formula; space group; case; method; remark; defect formation enthalpy ΔH_f [eV]
GaAlN2; P4/mmm, #123; neutral nitrogen vacancy (next to 4 Al and 2 Ga), 32-atom supercell at +0.8% equibiaxial strain parallel to (001), pure elements as reservoirs; DFT-LDA; doubtful: it includes the strain energy of another functional's geometry; 4.45
NaPd3O4; Pm-3n, #223; neutral antisite sodium on the palladium sublattice, 32-atom simulation cell, with respect to the elemental phases; GGA-PBE; -; -0.30
In4Al2PSb5; P3m1; neutral Al-on-In antisite (site 1 of 4), 36-atom cell, from the pure elements; GGA-PBEsol; -; -0.33
NbMoAs2; P-3m1; neutral As-on-Nb antisite (site 2 of 2), 32-atom cell, from the pure elements; PET-MAD-S 1.6 (machine-learned potential); -; 3.66
AgSe; F-43m, #216; neutral silver vacancy, 32-atom host supercell, Ag-rich regime; GGA-PBEsol; doubtful; 0.97
A15 Mo3Si; -; neutral silicon vacancy, 32-atom host supercell, Si-rich regime; r²SCAN; -; 3.57
C15 ZrZn2; -; neutral zinc vacancy, 24-atom host supercell, Zn-rich regime; PET-OMat-S (machine-learned potential); -; 1.77
Al4PAs3; Amm2; neutral As vacancy (site 2 of 2), 32-atom cell, from the pure elements; PET-OMat-S (machine-learned potential); -; 3.63
Sn4Ge2Se3Te3; Pm, #6; neutral selenium vacancy (site 1 of 3), 24-atom simulation cell, with respect to the elemental phases; r2SCAN+SOC; doubtful: it includes the strain energy of another functional's geometry; 2.33
Ga3Al3P5As; P3m1, #156; neutral gallium vacancy (site 3 of 3), 36-atom simulation cell, with respect to the elemental phases; r²SCAN; doubtful: it includes the strain energy of another functional's geometry; 4.83
TiCrC2; R-3m, #166; neutral chromium vacancy, 28-atom simulation cell, with respect to the elemental phases; revTPSS; doubtful: it includes the strain energy of another functional's geometry; 4.75
Cd5HgS6; Pm, #6; neutral cadmium vacancy (site 3 of 5), 24-atom simulation cell, with respect to the elemental phases; GGA-PBEsol; -; 3.85
LuIn2GaO6; R3, #146; neutral gallium vacancy, 40-atom simulation cell, with respect to the elemental phases; PBE+D4; doubtful: it includes the strain energy of another functional's geometry; 9.64
PbCdSeTe; R3m, #160; neutral antisite selenium on the tellurium sublattice, +3% biaxial strain in the (0001) plane of the ordered structure, 28-atom supercell, referenced to the pure elements; PET-OMat-S (machine-learned potential); -; -0.32
CaMg3H8; Immm, #71; neutral magnesium vacancy (site 2 of 2), 24-atom simulation cell, with respect to the elemental phases; GGA-PBE; doubtful: it includes the strain energy of another functional's geometry; 2.90
In3PAs2; P3m1, #156; neutral indium vacancy (next to 3 As and 1 P), 24-atom simulation cell, with respect to the elemental phases; SevenNet-l3i5 (machine-learned potential); -; 2.13
B-Ta2O5; C2/c, #15; neutral tantalum vacancy, 28-atom host supercell, Ta-rich regime; PET-OMat-S+D3(BJ) (machine-learned potential); -; 13.34
InGaAs2; Amm2, #38; neutral antisite gallium on the indium sublattice (site 3 of 3), 32-atom simulation cell, with respect to the elemental phases; vdW-DF-cx; doubtful: it includes the strain energy of another functional's geometry; -0.32
BaO2; Immm, #71; neutral barium vacancy, -1.6% biaxial (100) strain, 24-atom supercell, O-rich conditions; SevenNet-0 (machine-learned potential); -; -0.19
GeSi3O8; Cmmm; neutral O vacancy (site 2 of 3), 24-atom cell, from the pure elements; r²SCAN; doubtful: it includes the strain energy of another functional's geometry; 5.75
ZrSe3; P2_1/m, #11; neutral selenium self-interstitial, 32-atom host supercell, Zr-rich regime; SevenNet-0 (machine-learned potential); doubtful: it includes the strain energy of another functional's geometry; 2.83
MnCo2Ni; Pmm2, #25; neutral antisite nickel on the cobalt sublattice (next to 6 Co, 4 Mn and 2 Ni), 32-atom simulation cell, with respect to the elemental phases; PET-OMat-S (machine-learned potential); -; -0.14
PtAgCuZn; Pmm2; neutral Zn vacancy, 32-atom cell, from the pure elements; r²SCAN; -; 1.20
GeSi11; P3m1, #156; neutral interstitial hydrogen atom, 48-atom host supercell, Si-rich regime; PET-OMat-S (machine-learned potential); -; 1.41